Task: estimate the DFT-PBEsol result for monoclinic Mg<sub>3</sub>Sr<sub>3</sub>Ca<sub>4</sub>Ba<sub>2</sub> (C2/m).
Answer: E<sub>f</sub> -0.02 eV/atom

Task: estimate the SG4 result for hexagonal Zn<sub>4</sub>LaBa (P6/mmm).
Answer: average DOS within approximately ±0.2 eV of the Fermi level 0.873 states/eV per atom